Calculations on gaseous GeMe3Cl (name: chlorotrimethylgermane) with ωB97X-D3(BJ) yield a stockholder (Hirshfeld) charge on Ge of 0.42 e, a stockholder (Hirshfeld) charge on each methyl ligand of -0.07 e and a stockholder (Hirshfeld) charge on Cl of -0.23 e.